First-principles data

monoclinic VMn₂Te₅ (space group No. 9) by r2SCAN+rVV10 → density 6.38 g/cm³, energy above competing phases 27 meV/atom, cohesive energy 3.52 eV/atom, states at Fermi level 0.03 per eV per atom
triclinic BiOS (space group No. 2) by r2SCAN+rVV10 → density 7.19 g/cm³, energy above competing phases 52 meV/atom, cohesive energy 3.78 eV/atom
monoclinic Ti₂BiO₅ (space group No. 12) by r2SCAN+U+rVV10 → density 6.14 g/cm³, energy above competing phases 50 meV/atom
cubic TlPm₃C (space group No. 221) by r2SCAN+rVV10 → density 8.36 g/cm³, energy above competing phases -87 meV/atom, states at Fermi level 0.25 per eV per atom